low-density amorphous InGaZnO<sub>4</sub> (5.53 g/cm³), H atom (neighbours Zn at 1.80 Å (which has 3 O), In at 1.87 Å (4 O); nearest O at 2.79 and 2.91 Å) at an O vacancy holding one H (charge 0; as H on metal; the missing O was bonded to 2 In and 1 Zn; nearest metals Zn at 1.9 Å, In at 2.2 Å, In at 2.2 Å, In at 3.2 Å and Zn at 3.2 Å) | LAK on r2SCAN geometries (remark: a learned potential made the glass; it may ionize in a larger cell; this form is never the stable one in HSE06) | net s spin on the atom (in its PAW sphere): 0.010 electrons